First-principles data

With r²SCAN, we obtain for a defect pair of a substitutional scandium impurity at the silicon site and oxygen in an interstitial position in 4H-silicon carbide (P6₃mc) (4H polytype, charge 0, Cs symmetry, atom: the defect's O, with 1 C, 1 Si and 1 Sc as neighbours) a single-atom (Einstein) wavenumber (stiffest axis, with all other atoms held) of 959 cm-1, a single-atom (Einstein) wavenumber (middle axis, with all other atoms held) of 597 cm-1 and a single-atom (Einstein) wavenumber (softest axis, with all other atoms held) of 237 cm-1.
With r²SCAN, we obtain for a defect pair of a substitutional gallium impurity at the hafnium site and a substitutional silicon impurity at the hafnium site in HZO (Pc) (polar orthorhombic phase, Hf and Zr in alternate (001) planes, charge -1, C1 symmetry, atom: the defect's Si, with 4 O as neighbours) a single-atom (Einstein) wavenumber (stiffest axis, with all other atoms held) of 649 cm-1, a single-atom (Einstein) wavenumber (middle axis, with all other atoms held) of 624 cm-1 and a single-atom (Einstein) wavenumber (softest axis, with all other atoms held) of 542 cm-1.
Calculations on a defect pair of a substitutional hafnium impurity at the aluminum site and a substitutional silicon impurity at the aluminum site in theta-aluminum oxide (charge -2, Cs symmetry, atom: the defect's Si, with 4 O as neighbours) with r²SCAN yield a single-atom (Einstein) wavenumber (stiffest axis, with all other atoms held) of 525 cm-1, a single-atom (Einstein) wavenumber (middle axis, with all other atoms held) of 483 cm-1 and a single-atom (Einstein) wavenumber (softest axis, with all other atoms held) of 471 cm-1.
With r²SCAN, we obtain for a substitutional lithium impurity at the zirconium site in baddeleyite (zirconium dioxide) (charge -3, C1 symmetry, atom: the defect's Li, with 4 O as neighbours) a single-atom (Einstein) wavenumber (stiffest axis, with all other atoms held) of 379 cm-1, a single-atom (Einstein) wavenumber (middle axis, with all other atoms held) of 277 cm-1 and a single-atom (Einstein) wavenumber (softest axis, with all other atoms held) of 237 cm-1.
Calculations on S on N's site next to Si on Al's site in wurtzite AlN (P63mc) (charge +1, Cs symmetry, atom: the defect's Si, with 3 N and 1 S as neighbours) with r²SCAN yield a single-atom (Einstein) wavenumber (stiffest axis, with all other atoms held) of 553 cm-1, a single-atom (Einstein) wavenumber (middle axis, with all other atoms held) of 536 cm-1 and a single-atom (Einstein) wavenumber (softest axis, with all other atoms held) of 409 cm-1.
Calculations on a defect pair of a substitutional nitrogen impurity at the oxygen site and a substitutional silicon impurity at the yttrium site in cubic yttria (charge +4, C1 symmetry, atom: the defect's N, with 2 O, 1 Si and 2 Y as neighbours) with r²SCAN yield a single-atom (Einstein) wavenumber (stiffest axis, with all other atoms held) of 818 cm-1, a single-atom (Einstein) wavenumber (middle axis, with all other atoms held) of 559 cm-1 and a single-atom (Einstein) wavenumber (softest axis, with all other atoms held) of 531 cm-1.
With r²SCAN, we obtain for a defect pair of a substitutional carbon atom and a substitutional nitrogen atom in germanium-I (at the measured lattice, charge -3, C1 symmetry, atom: the defect's N, with 1 C and 1 Ge as neighbours) a single-atom (Einstein) wavenumber (stiffest axis, with all other atoms held) of 1226 cm-1, a single-atom (Einstein) wavenumber (middle axis, with all other atoms held) of 351 cm-1 and a single-atom (Einstein) wavenumber (softest axis, with all other atoms held) of 238 cm-1.